r²SCAN+rVV10 shifted to the HSE06 gap predicts that Ba₂ZrSe₄ (P2₁/m) has a refractive index at long wavelengths of 2.36, an electronic permittivity of 5.57, a refractive index at 589 nm of 2.53, a birefringence at long wavelengths of 0.031, a birefringence at 589 nm of 0.040 and a Abbe number of 9.5.

r²SCAN shifted to the HSE06 gap predicts that Ag2HgGeS4 (I-42m) has a refractive index at long wavelengths of 2.65, an electronic permittivity of 7.04, a refractive index at 589 nm of 2.83, a birefringence at long wavelengths of 0.013, a birefringence at 589 nm of 0.136 and an onset of direct absorption at 1 per μm of 1.25 eV.

r²SCAN+rVV10 shifted to the HSE06 gap gives PaS₂Br₂ (C2/m) a refractive index at long wavelengths of 2.20, an electronic permittivity of 4.85, a refractive index at 589 nm of 2.80, a birefringence at long wavelengths of 0.373, a birefringence at 589 nm of 1.600 and an onset of direct absorption at 1 per μm of 1.90 eV.

r²SCAN shifted to the HSE06 gap predicts that Rb₂TlAlO₄ (I4̄) has a refractive index at long wavelengths of 1.81, an electronic permittivity of 3.29, a refractive index at 589 nm of 1.87, a birefringence at long wavelengths of 0.056, a birefringence at 589 nm of 0.058 and a Abbe number of 17.

r²SCAN+rVV10 shifted to the HSE06 gap gives C₁₃H₁₆O₃ (P2₁) a refractive index at long wavelengths of 1.68, an electronic permittivity of 2.81, a refractive index at 589 nm of 1.70, a birefringence at long wavelengths of 0.110, a birefringence at 589 nm of 0.124 and a Abbe number of 35.

r²SCAN+rVV10 shifted to the HSE06 gap gives PbAc₂Br₈ (C2/m) a refractive index at long wavelengths of 2.02, an electronic permittivity of 4.09, a refractive index at 589 nm of 2.09, a birefringence at long wavelengths of 0.117, a birefringence at 589 nm of 0.132 and a Abbe number of 23.

r²SCAN+rVV10 shifted to the HSE06 gap gives Ba3As2O (Pbam) a refractive index at long wavelengths of 2.73, an electronic permittivity of 7.43, a refractive index at 589 nm of 2.93, a birefringence at long wavelengths of 0.152, a birefringence at 589 nm of 0.208 and an onset of direct absorption at 1 per μm of 1.46 eV.

r²SCAN+rVV10 shifted to the HSE06 gap gives CaLaCuTe₂Se (Cmcm) a refractive index at long wavelengths of 2.91, an electronic permittivity of 8.46, a refractive index at 589 nm of 3.44, a birefringence at long wavelengths of 0.026, a birefringence at 589 nm of 0.148 and an onset of direct absorption at 1 per μm of 1.79 eV.

r²SCAN shifted to the HSE06 gap gives Ag₄TeO₅ (C2/c) a refractive index at long wavelengths of 2.42, an electronic permittivity of 5.85, a refractive index at 589 nm of 2.44, a birefringence at long wavelengths of 0.068, a birefringence at 589 nm of 0.059 and an onset of direct absorption at 1 per μm of 1.18 eV.

r²SCAN+rVV10 shifted to the HSE06 gap gives C₁₂H₂₄INaO₆ (R3̄) a refractive index at long wavelengths of 1.61, an electronic permittivity of 2.59, a refractive index at 589 nm of 1.63, a birefringence at long wavelengths of 0.013, a birefringence at 589 nm of 0.011 and a Abbe number of 44.

r²SCAN+rVV10 shifted to the HSE06 gap gives rock-salt SrS (Fm-3m) a refractive index at long wavelengths of 2.07, an electronic permittivity of 4.29, a refractive index at 589 nm of 2.15, a Abbe number of 19, an onset of direct absorption at 1 per μm of 3.97 eV and a computed onset above band gap of 0.52 eV. As measured, SrS (Fm-3m) has a refractive index of 2.107 (B1, at 589 nm) and an electronic permittivity of 4.36 (rock-salt).

r²SCAN shifted to the HSE06 gap predicts that Fe₂VS₄ (Cm) has a refractive index at long wavelengths of 4.10, an electronic permittivity of 16.8, a refractive index at 589 nm of 3.76, a birefringence at long wavelengths of 0.519, a birefringence at 589 nm of 1.286 and an onset of direct absorption at 1 per μm of 1.02 eV.

r²SCAN shifted to the HSE06 gap + SOC gives CsRb₃Zn₂Pb₂ (Pm) a refractive index at long wavelengths of 3.37, an electronic permittivity of 11.3, a refractive index at 589 nm of 3.41, a birefringence at long wavelengths of 0.822, a birefringence at 589 nm of 1.720 and an onset of direct absorption at 1 per μm of 0.87 eV.

r²SCAN shifted to the HSE06 gap gives MgGa₂F₆ (C2/c) a refractive index at long wavelengths of 1.50, an electronic permittivity of 2.24, a refractive index at 589 nm of 1.51, a birefringence at long wavelengths of 0.028, a birefringence at 589 nm of 0.034 and a Abbe number of 40.

r²SCAN+U shifted to the HSE06 gap predicts that ZnGaVO₄ (C2/m) has a refractive index at long wavelengths of 1.99, an electronic permittivity of 3.94, a refractive index at 589 nm of 2.04, a birefringence at long wavelengths of 0.110, a birefringence at 589 nm of 0.167 and a Abbe number of 15.

r²SCAN shifted to the HSE06 gap gives RaReF₆ (R3̄m) a refractive index at long wavelengths of 1.59, an electronic permittivity of 2.53, a refractive index at 589 nm of 1.60, a birefringence at long wavelengths of 0.035, a birefringence at 589 nm of 0.036 and a Abbe number of 74.

r²SCAN shifted to the HSE06 gap + SOC gives NaAt·2H₂O (P1̄) a refractive index at long wavelengths of 1.74, an electronic permittivity of 3.03, a refractive index at 589 nm of 1.80, a birefringence at long wavelengths of 0.040, a birefringence at 589 nm of 0.050 and a Abbe number of 17.

r²SCAN+rVV10 shifted to the HSE06 gap predicts that Rb₂GdYS₄ (P3̄m1) has a refractive index at long wavelengths of 2.16, an electronic permittivity of 4.65, a refractive index at 589 nm of 2.26, a birefringence at long wavelengths of 0.085, a birefringence at 589 nm of 0.108 and a Abbe number of 15.

r²SCAN shifted to the HSE06 gap predicts that Cs2TiOF4 (Cmcm) has a refractive index at long wavelengths of 1.55, an electronic permittivity of 2.41, a refractive index at 589 nm of 1.57, a birefringence at long wavelengths of 0.093, a birefringence at 589 nm of 0.100 and a Abbe number of 60.

r²SCAN+rVV10 shifted to the HSE06 gap gives CsTl₂AgCl₄ (Cmcm) a refractive index at long wavelengths of 1.91, an electronic permittivity of 3.64, a refractive index at 589 nm of 1.97, a birefringence at long wavelengths of 0.004, a birefringence at 589 nm of 0.000 and a Abbe number of 21.

r²SCAN+rVV10 shifted to the HSE06 gap gives Cd₃Te₂S (P3m1) a refractive index at long wavelengths of 2.61, an electronic permittivity of 6.79, a refractive index at 589 nm of 2.76, a birefringence at long wavelengths of 0.023, a birefringence at 589 nm of 0.105 and an onset of direct absorption at 1 per μm of 1.06 eV.

r²SCAN+rVV10 shifted to the HSE06 gap gives CsPbAs (R3m) a refractive index at long wavelengths of 3.26, an electronic permittivity of 10.6, a refractive index at 589 nm of 3.61, a birefringence at long wavelengths of 0.395, a birefringence at 589 nm of 0.849 and an onset of direct absorption at 1 per μm of 0.93 eV.

r²SCAN shifted to the HSE06 gap gives HfZr₂Pd₄Sb₄ (I4̄2m) a refractive index at long wavelengths of 4.04, an electronic permittivity of 16.3, a refractive index at 589 nm of 5.46, a birefringence at long wavelengths of 0.010, a birefringence at 589 nm of 0.534 and an onset of direct absorption at 1 per μm of 1.50 eV.

r²SCAN+rVV10 shifted to the HSE06 gap gives ReO3F (P2/c) a refractive index at long wavelengths of 2.07, an electronic permittivity of 4.28, a refractive index at 589 nm of 2.14, a birefringence at long wavelengths of 0.062, a birefringence at 589 nm of 0.062 and a Abbe number of 22.